DFT results

| formula | system | functional | remark | result |
|---|---|---|---|---|
| amorphous InGaZnO4 | O atom (bonded to 2 In and 1 Ga at 1.85 to 2.08 Å), defect-free, quenched sample 8 | LAK on r2SCAN geometries | such values missed their lab check; a learned potential made the glass | quadrupole coupling C_Q of ¹⁷O 4.17 MHz |
| a-InGaZnO (In:Ga:Zn = 1:1:2) | O atom (bonded to 1 In and 2 Ga; 3.38 Å from the defect) at interstitial H (charge -1; as a hydroxyl; nearest metals Ga at 2.4 Å, In at 2.7 Å, In at 2.8 Å, Zn at 3.0 Å and In at 3.0 Å) | LAK on r2SCAN geometries | such values missed their lab check; a learned potential made the glass; it may ionize in a larger cell; metals trap two of the electrons, and in HSE06 such forms are almost never as stable as charge +1; includes a lasting rearrangement of the glass | quadrupole coupling C_Q of ¹⁷O 4.97 MHz |
| indium gallium oxide (amorphous, 1 In per 1 Ga) | O atom (bonded to 1 In and 2 Ga; 3.92 Å from the defect) at interstitial H (charge +1; as a hydroxyl; nearest metals Ga at 2.3 Å, Ga at 2.3 Å, Ga at 2.5 Å, Ga at 2.9 Å and In at 3.2 Å) | DFT (r2SCAN) | such values missed their lab check; a learned potential made the glass | quadrupole coupling C_Q of ¹⁷O 4.94 MHz; field-gradient asymmetry η 0.41 |
| a-Ga2O3 | O atom (bonded to 3 Ga at 1.83 to 1.96 Å), pristine structure from quench run 1 | r2SCAN with semicore states | such values missed their lab check; a learned potential made the glass | quadrupole coupling C_Q of ¹⁷O 5.75 MHz |